First-principles data

Crystal & Symmetry & System & Functional & Remark & Result \\
\hline
MgCdZn$_{2}$S$_{4}$ & I$\bar{4}$2m & mobile holes (h⁺) & r2SCAN with spin–orbit coupling & - & Seebeck coefficient at 600 K (doping 1e+18 per cm³) 718 μV/K; Seebeck coefficient at 600 K (doping 1e+19 per cm³) 520 μV/K; Seebeck coefficient at 600 K (doping 1e+20 per cm³) 325 μV/K; Seebeck coefficient at 600 K (doping 1e+21 per cm³) 148 μV/K \\
Tl$_{2}$PbZrSe$_{4}$ & C2/c & mobile holes (h⁺) & HSE06 with spin–orbit coupling & - & Seebeck coefficient at 600 K (doping 1e+18 per cm³) 434 μV/K; Seebeck coefficient at 600 K (doping 1e+19 per cm³) 241 μV/K; Seebeck coefficient at 600 K (doping 1e+20 per cm³) 91 μV/K \\
K$_{2}$CaV$_{2}$O$_{7}$ & P$\bar{1}$ & mobile holes (h⁺) & HSE06 with spin–orbit coupling & The holes are so heavy that they may hop rather than move in bands, which the calculation assumes & Seebeck coefficient at 600 K (doping 1e+18 per cm³) 764 μV/K; Seebeck coefficient at 600 K (doping 1e+19 per cm³) 565 μV/K; Seebeck coefficient at 600 K (doping 1e+20 per cm³) 366 μV/K; Seebeck coefficient at 600 K (doping 1e+21 per cm³) 167 μV/K \\
YRh$_{3}$C & Pm$\bar{3}$m & electron transport & HSE06 with spin–orbit coupling & - & Seebeck coefficient at 600 K (doping 1e+18 per cm³) -15 μV/K; Seebeck coefficient at 600 K (doping 1e+19 per cm³) -15 μV/K; Seebeck coefficient at 600 K (doping 1e+20 per cm³) -16 μV/K; Seebeck coefficient at 600 K (doping 1e+21 per cm³) -25 μV/K \\
LaY3S6 & P21/m & electrons & HSE06 with spin–orbit coupling & - & Seebeck coefficient at 600 K (doping 1e+18 per cm³) -541 μV/K; Seebeck coefficient at 600 K (doping 1e+19 per cm³) -344 μV/K; Seebeck coefficient at 600 K (doping 1e+20 per cm³) -158 μV/K; Seebeck coefficient at 600 K (doping 1e+21 per cm³) -36 μV/K \\
Bi$_{2}$O$_{3}$ (bismuth oxide) & P6$_{3}$mc & mobile holes (h⁺) & r2SCAN with spin–orbit coupling & - & Seebeck coefficient at 600 K (doping 1e+18 per cm³) 722 μV/K; Seebeck coefficient at 600 K (doping 1e+19 per cm³) 523 μV/K; Seebeck coefficient at 600 K (doping 1e+20 per cm³) 324 μV/K; Seebeck coefficient at 600 K (doping 1e+21 per cm³) 124 μV/K \\
chalcopyrite lithium indium diselenide & - & mobile holes (h⁺) & HSE06 with spin–orbit coupling & - & Seebeck coefficient at 600 K (doping 1e+18 per cm³) 636 μV/K; Seebeck coefficient at 600 K (doping 1e+19 per cm³) 439 μV/K; Seebeck coefficient at 600 K (doping 1e+20 per cm³) 250 μV/K; Seebeck coefficient at 600 K (doping 1e+21 per cm³) 100 μV/K \\
wurtzite indium phosphide & P6$_{3}$mc & electron transport & HSE06 with spin–orbit coupling & - & Seebeck coefficient at 600 K (doping 1e+18 per cm³) -289 μV/K; Seebeck coefficient at 600 K (doping 1e+19 per cm³) -122 μV/K \\
YMoN$_{3}$ & P2$_{1}$/m & mobile holes (h⁺) & HSE06 with spin–orbit coupling & - & Seebeck coefficient at 600 K (doping 1e+18 per cm³) 717 μV/K; Seebeck coefficient at 600 K (doping 1e+19 per cm³) 518 μV/K; Seebeck coefficient at 600 K (doping 1e+20 per cm³) 324 μV/K; Seebeck coefficient at 600 K (doping 1e+21 per cm³) 148 μV/K \\
HoAs & Fm-3m & holes & r2SCAN with spin–orbit coupling & The undoped crystal's own electrons and holes change the coefficient by 10 μV/K or more up to 10²⁰ per cm³ at 300 K, up to 10²¹ at 600 K and up to 10²¹ at 900 K, and the second set's often at heavier doping and lower temperature too. Those values, of which some even have their sign reversed, hang on the overlap, and on giving electrons and holes the same relaxation time. r2SCAN can close a real gap. In the DFT code and without spin-orbit coupling, HSE06 gives these bands no gap & Seebeck coefficient at 600 K (doping 1e+18 per cm³) -14 μV/K; Seebeck coefficient at 600 K (doping 1e+19 per cm³) -14 μV/K; Seebeck coefficient at 600 K (doping 1e+20 per cm³) -11 μV/K; Seebeck coefficient at 600 K (doping 1e+21 per cm³) 20 μV/K \\
tetragonal yttrium pyrogermanate & - & mobile holes (h⁺) & HSE06 with spin–orbit coupling & The holes are so heavy that they may hop rather than move in bands, which the calculation assumes & Seebeck coefficient at 600 K (doping 1e+18 per cm³) 842 μV/K; Seebeck coefficient at 600 K (doping 1e+19 per cm³) 644 μV/K; Seebeck coefficient at 600 K (doping 1e+20 per cm³) 446 μV/K; Seebeck coefficient at 600 K (doping 1e+21 per cm³) 250 μV/K \\
La4As2O4S5 & P1 & holes & r2SCAN with spin–orbit coupling & - & Seebeck coefficient at 600 K (doping 1e+18 per cm³) 711 μV/K; Seebeck coefficient at 600 K (doping 1e+19 per cm³) 512 μV/K; Seebeck coefficient at 600 K (doping 1e+20 per cm³) 313 μV/K; Seebeck coefficient at 600 K (doping 1e+21 per cm³) 109 μV/K \\
ordered SrSe$_{0.5}$S$_{0.5}$ & P4/mmm & electron transport & HSE06 with spin–orbit coupling & - & Seebeck coefficient at 600 K (doping 1e+18 per cm³) -580 μV/K; Seebeck coefficient at 600 K (doping 1e+19 per cm³) -382 μV/K; Seebeck coefficient at 600 K (doping 1e+20 per cm³) -194 μV/K; Seebeck coefficient at 600 K (doping 1e+21 per cm³) -59 μV/K \\
HfNb$_{3}$O$_{6}$ & R$\bar{3}$ & electron transport & HSE06 with spin–orbit coupling & - & Seebeck coefficient at 600 K (doping 1e+18 per cm³) -760 μV/K; Seebeck coefficient at 600 K (doping 1e+19 per cm³) -562 μV/K; Seebeck coefficient at 600 K (doping 1e+20 per cm³) -362 μV/K; Seebeck coefficient at 600 K (doping 1e+21 per cm³) -156 μV/K \\
monoclinic scandium oxyfluoride & P2$_{1}$/c & mobile holes (h⁺) & HSE06 with spin–orbit coupling & - & Seebeck coefficient at 600 K (doping 1e+18 per cm³) 825 μV/K; Seebeck coefficient at 600 K (doping 1e+19 per cm³) 626 μV/K; Seebeck coefficient at 600 K (doping 1e+20 per cm³) 428 μV/K; Seebeck coefficient at 600 K (doping 1e+21 per cm³) 234 μV/K \\
BaAu$_{2}$SiS$_{4}$ & I222 & mobile holes (h⁺) & HSE06 with spin–orbit coupling & - & Seebeck coefficient at 600 K (doping 1e+18 per cm³) 497 μV/K; Seebeck coefficient at 600 K (doping 1e+19 per cm³) 301 μV/K; Seebeck coefficient at 600 K (doping 1e+20 per cm³) 125 μV/K \\
LiNdGe & P$\bar{6}$2m & electron transport & HSE & - & Seebeck coefficient at 600 K (doping 1e+18 per cm³) -41 μV/K; Seebeck coefficient at 600 K (doping 1e+19 per cm³) -53 μV/K; Seebeck coefficient at 600 K (doping 1e+20 per cm³) -75 μV/K; Seebeck coefficient at 600 K (doping 1e+21 per cm³) -18 μV/K \\
scheelite-type potassium periodate & - & electron transport & HSE06 with spin–orbit coupling & - & Seebeck coefficient at 600 K (doping 1e+18 per cm³) -539 μV/K; Seebeck coefficient at 600 K (doping 1e+19 per cm³) -342 μV/K; Seebeck coefficient at 600 K (doping 1e+20 per cm³) -160 μV/K; Seebeck coefficient at 600 K (doping 1e+21 per cm³) -47 μV/K \\
4H-SiC & P63mc & electrons & HSE06 with spin–orbit coupling & - & Seebeck coefficient at 600 K (doping 1e+18 per cm³) -573 μV/K; Seebeck coefficient at 600 K (doping 1e+19 per cm³) -377 μV/K; Seebeck coefficient at 600 K (doping 1e+20 per cm³) -200 μV/K; Seebeck coefficient at 600 K (doping 1e+21 per cm³) -83 μV/K \\
LiGaAs$_{2}$O$_{7}$ & C2 & electron transport & HSE06 with spin–orbit coupling & - & Seebeck coefficient at 600 K (doping 1e+18 per cm³) -462 μV/K; Seebeck coefficient at 600 K (doping 1e+19 per cm³) -268 μV/K; Seebeck coefficient at 600 K (doping 1e+20 per cm³) -102 μV/K \\
Mg$_{2}$Ge$_{2}$As$_{3}$P & C2 & mobile holes (h⁺) & HSE06 with spin–orbit coupling & - & Seebeck coefficient at 600 K (doping 1e+18 per cm³) 550 μV/K; Seebeck coefficient at 600 K (doping 1e+19 per cm³) 359 μV/K; Seebeck coefficient at 600 K (doping 1e+20 per cm³) 202 μV/K; Seebeck coefficient at 600 K (doping 1e+21 per cm³) 89 μV/K \\
MgGaAlSe$_{4}$ & I$\bar{4}$ & electron transport & HSE06 with spin–orbit coupling & - & Seebeck coefficient at 600 K (doping 1e+18 per cm³) -401 μV/K; Seebeck coefficient at 600 K (doping 1e+19 per cm³) -212 μV/K; Seebeck coefficient at 600 K (doping 1e+20 per cm³) -87 μV/K \\
C14H6AgN7O3 & Cm, #8 & hole transport & r2SCAN with spin–orbit coupling & - & Seebeck coefficient at 600 K (doping 1e+18 per cm³) 715 μV/K; Seebeck coefficient at 600 K (doping 1e+19 per cm³) 516 μV/K; Seebeck coefficient at 600 K (doping 1e+20 per cm³) 316 μV/K; Seebeck coefficient at 600 K (doping 1e+21 per cm³) 100 μV/K \\
Ca$_{2}$ZnO$_{3}$ & Immm & electron transport & HSE06 with spin–orbit coupling & - & Seebeck coefficient at 600 K (doping 1e+18 per cm³) -456 μV/K; Seebeck coefficient at 600 K (doping 1e+19 per cm³) -263 μV/K; Seebeck coefficient at 600 K (doping 1e+20 per cm³) -99 μV/K \\
BaTeS3 & Pnma & electrons & HSE06 with spin–orbit coupling & - & Seebeck coefficient at 600 K (doping 1e+18 per cm³) -667 μV/K; Seebeck coefficient at 600 K (doping 1e+19 per cm³) -469 μV/K; Seebeck coefficient at 600 K (doping 1e+20 per cm³) -272 μV/K; Seebeck coefficient at 600 K (doping 1e+21 per cm³) -94 μV/K \\
AgCu2SbS4 & I-42m & electrons & HSE06 with spin–orbit coupling & - & Seebeck coefficient at 600 K (doping 1e+18 per cm³) -357 μV/K; Seebeck coefficient at 600 K (doping 1e+19 per cm³) -181 μV/K; Seebeck coefficient at 600 K (doping 1e+20 per cm³) -103 μV/K \\
Ruddlesden-Popper Sr2HfO4 & I4/mmm & holes & HSE06 with spin–orbit coupling & - & Seebeck coefficient at 600 K (doping 1e+18 per cm³) 747 μV/K; Seebeck coefficient at 600 K (doping 1e+19 per cm³) 549 μV/K; Seebeck coefficient at 600 K (doping 1e+20 per cm³) 352 μV/K; Seebeck coefficient at 600 K (doping 1e+21 per cm³) 173 μV/K \\
MgAl$_{2}$Te$_{4}$ & I$\bar{4}$ & electron transport & HSE06 with spin–orbit coupling & - & Seebeck coefficient at 600 K (doping 1e+18 per cm³) -628 μV/K; Seebeck coefficient at 600 K (doping 1e+19 per cm³) -430 μV/K; Seebeck coefficient at 600 K (doping 1e+20 per cm³) -243 μV/K; Seebeck coefficient at 600 K (doping 1e+21 per cm³) -102 μV/K \\
KCuS & Pnma & electron transport & HSE06 with spin–orbit coupling & - & Seebeck coefficient at 600 K (doping 1e+18 per cm³) -550 μV/K; Seebeck coefficient at 600 K (doping 1e+19 per cm³) -353 μV/K; Seebeck coefficient at 600 K (doping 1e+20 per cm³) -173 μV/K; Seebeck coefficient at 600 K (doping 1e+21 per cm³) -64 μV/K \\
CdSe & Fm-3m & electrons & r2SCAN with spin–orbit coupling & The undoped crystal's own electrons and holes change the coefficient by 10 μV/K or more up to 10¹⁹ per cm³ at 300 K, up to 10²⁰ at 600 K and up to 10²⁰ at 900 K, and the second set's often at heavier doping and lower temperature too. Those values, of which some even have their sign reversed, hang on the overlap, and on giving electrons and holes the same relaxation time. r2SCAN can close a real gap. HSE06 gives these bands a gap of 0.27 eV & Seebeck coefficient at 600 K (doping 1e+18 per cm³) 21 μV/K; Seebeck coefficient at 600 K (doping 1e+19 per cm³) 12 μV/K; Seebeck coefficient at 600 K (doping 1e+20 per cm³) -57 μV/K \\
Sr4Bi2S & Cmce & electrons & r2SCAN with spin–orbit coupling & The undoped crystal's own electrons and holes change the coefficient by 10 μV/K or more up to 10¹⁸ per cm³ at 900 K, and the second set's often at heavier doping and lower temperature too. Those values hang on the gap, and on giving electrons and holes the same relaxation time. r2SCAN usually makes a gap too narrow. HSE06 gives these bands a gap of 0.62 eV & Seebeck coefficient at 600 K (doping 1e+18 per cm³) -337 μV/K; Seebeck coefficient at 600 K (doping 1e+19 per cm³) -166 μV/K; Seebeck coefficient at 600 K (doping 1e+20 per cm³) -89 μV/K \\
Cs$_{2}$LiVO$_{4}$ & Cmc2$_{1}$ & electron transport & r2SCAN with spin–orbit coupling & The electrons are so heavy that they may hop rather than move in bands, which the calculation assumes & Seebeck coefficient at 600 K (doping 1e+18 per cm³) -803 μV/K; Seebeck coefficient at 600 K (doping 1e+19 per cm³) -605 μV/K; Seebeck coefficient at 600 K (doping 1e+20 per cm³) -406 μV/K; Seebeck coefficient at 600 K (doping 1e+21 per cm³) -207 μV/K \\